Calculated properties

According to DFT (r2SCAN), MgCd<sub>3</sub>S<sub>2</sub>Se<sub>2</sub> (P3m1) has a hole effective mass m<sub>h</sub>* harmonically averaged over directions of 0.396 m_0, a Voigt–Reuss–Hill shear modulus of 16.55 GPa, a Hill-averaged Young's modulus of 45.11 GPa, an elastic constant C<sub>11</sub> of 77.85 GPa and an elastic constant C<sub>12</sub> of 46.02 GPa.

At the DFT (r2SCAN) level, SnHfSi<sub>2</sub>O<sub>8</sub> (Imm2) ((001) biaxial strain, ε = +0.8%) shows a hole effective mass m<sub>h</sub>* harmonically averaged over directions of 1.653 m_0, a strain energy E<sub>s</sub> of 1.282 meV atom⁻¹ and an average in-plane stress (tensile positive) of 2.941 GPa.

At the DFT (LDA) level, α-Sr<sub>3</sub>P<sub>2</sub>O<sub>8</sub> (R-3m) ((0001) biaxial strain, ε = -0.8%) shows a hole effective mass m<sub>h</sub>* harmonically averaged over directions of 1.788 m_0, a strain energy E<sub>s</sub> of 1.231 meV atom⁻¹ and an average in-plane stress (tensile positive) of -1.718 GPa.

At the DFT-PBEsol level, Ta2O5 (Cm) (+1.5% shear strain between [001] and [010]) shows a hole effective mass m<sub>h</sub>* harmonically averaged over directions of 2.113 m_0, a strain energy E<sub>s</sub> of 0.539 meV atom⁻¹ and a τ of 0.928 GPa.

According to PBE+D3(BJ), α-quartz silicon(IV) oxide (P3<sub>1</sub>21) ((0001) biaxial strain, ε = +0.75%) (remark: doubtful) has a hole effective mass m<sub>h</sub>* harmonically averaged over directions of 3.034 m_0.

At the mBJ level, PbLa<sub>2</sub>TiO<sub>6</sub> (R-3) (remark: doubtful) shows a hole effective mass m<sub>h</sub>* harmonically averaged over directions of 0.924 m_0.

According to r²SCAN+rVV10, monoclinic digallium trisulfide (Cc) has a hole effective mass m<sub>h</sub>* harmonically averaged over directions of 0.775 m_0.

According to DFT-PBE, CsLaNb<sub>2</sub>O<sub>7</sub> (P4/mmm) ([100] axis strained uniaxially by -1%) has a hole effective mass m<sub>h</sub>* harmonically averaged over directions of 1.524 m_0, a strain energy E<sub>s</sub> of 1.094 meV atom⁻¹ and a uniaxial stress (+ tensile, − compressive) of -2.000 GPa.

According to DFT-PBE, zirconium titanate (ZrTiO<sub>4</sub>) (P-4m2) (external pressure of 6 GPa) (remark: doubtful) has a hole effective mass m<sub>h</sub>* harmonically averaged over directions of 1.192 m_0.

At the DFT (LDA) level, wurtzite AlN (P63mc) (at 3 GPa) shows a hole effective mass m<sub>h</sub>* harmonically averaged over directions of 0.664 m_0.

According to DFT-PBE, SnSi<sub>3</sub>O<sub>8</sub> (Cmmm) (fixed GeSi<sub>3</sub>O<sub>8</sub> cell) has a hole effective mass m<sub>h</sub>* harmonically averaged over directions of 1.323 m_0.

According to mBJ, BaHfSi3O9 (No. 188) has a hole effective mass m<sub>h</sub>* harmonically averaged over directions of 3.711 m_0.